Computed values

HISS predicts that HfZrSiP (space group P-6m2, #187) has a volume of 18.9 Å³/atom.
r2SCAN predicts that Ni2Ge3Si (space group Aem2, #39) (3 GPa) has a lattice constant a of 5.620 Å, a lattice constant b of 10.66 Å, a lattice constant c of 5.617 Å, a density of 7.172 g/cm³, a mean distance to the nearest neighbour of 2.421 Å and a shortest distance from Ge to its first shell of neighbours of 2.423 Å.
r²SCAN+rVV10 gives Y2NiZn (space group P2_1/m, #11) ([001] axis strained uniaxially by +1.6%) a calculated band gap of 0.00 eV.
MACE-MPA-0 (machine-learned potential) gives Cr4Al11 (space group P-1, #2) ([100] axis strained uniaxially by +3.6%) an energy relative to the unstrained cell of 9.966 meV/atom and a uniaxial stress, positive in tension of 5.904 GPa.